We ran hybrid DFT (HSE06) on ZrCoCu₂(100) [#139] (3.6 Å thick layer) and found that its density of states within about 0.2 eV of the Fermi level is 0.695 states/eV per atom.
We ran HSE03 on a neutral Ba monovacancy in Ba₂CuO₂F₂ [#139] (simulation box of 35 atoms) and found that its density of states within about 0.4 eV of the Fermi level is 0.118 states/eV per atom.
When a substitutional Fe impurity at the Co site in Li₂CoSnS₄ [#7] (substituted fraction x = 1/4) is calculated with DFT-PBEsol, the substitution energy is -0.24 eV.
When a substitutional Sr impurity at the W site in tungsten diphosphide (WP₂) [#12] (substituted fraction x = 1/12) is calculated with DFT (r2SCAN), the substitution energy is 3.14 eV.
We ran DFT (LDA) on SrRu₂Ge₂(010) [#70] (7.8 Å thick layer) and found that its density of states within about 0.2 eV of the Fermi level is 0.753 states/eV per atom.
When Y₆C₂N [#12] is calculated with DFT (r2SCAN), the density of states within about 0.2 eV of the Fermi level is 0.695 states/eV per atom.
We ran DFT-PBEsol on the (11-20) surface of IrCo3Ni [R3m] (6.4 Å film) and found that its mean distance to the nearest neighbour is 2.372 Å, its distance between the film's outermost nuclei is 5.120 Å and its shortest distance between two atoms is 2.307 Å.
We ran DFT (r2SCAN) on a substitutional Zr impurity at the La site (6-fold site) in La₃Al₂ [#127] (substituted fraction x = 1/18) and found that its lattice constant a is 8.097 Å, its lattice constant c is 4.659 Å, its mean distance from the doped site to its 6 nearest neighbours is 3.073 Å and its change in volume per atom is -3.285 %.
When Cr2MnZnF8 [C2/m] is calculated with DFT (r2SCAN) (remark: not the ground state), the net moment is 1.08 μB per atom.
When V₁₄PdIr [#221] is calculated with DFT (LDA) (remark: doubtful: it includes the strain energy of another functional's geometry), the energy of formation is -0.16 eV per atom.
When a neutral Se-on-S antisite in Y4N2S2Se [C2/m] (27-atom cell, from the pure elements) is calculated with rev-vdW-DF2 (remark: doubtful: it includes the strain energy of another functional's geometry), the defect formation energy is 0.62 eV.
We ran AK13 on a substitutional S impurity at the O site (site 1 of 2) in Mn₂InTaO₆ [#146] (substituted fraction x = 1/24) and found that its net spin moment of the cell is 0.000 μB and its largest spin moment on one atom is 4.604 μB.
We ran DFT-PBEsol on the (100) surface of TaNb2C3 [P4/nmm] (4.7 Å film) and found that its surface energy is 3.60 J/m².
We ran OFR2 on a neutral Nb monovacancy (next to 6 N) in Ta₂Nb₄CN₅ [#12] (simulation box of 36 atoms) and found that its density of states within about 0.4 eV of the Fermi level is 0.299 states/eV per atom.
When CuAl₁₁ [#12] is calculated with SevenNet-l3i5 (machine-learned potential), the volume is 16.0 Å³ per atom.
When MgZrSi₂O₇ [#5] is calculated with DFT (r2SCAN), the lattice constant a is 6.506 Å, the lattice constant b is 8.451 Å and the lattice constant c is 4.715 Å.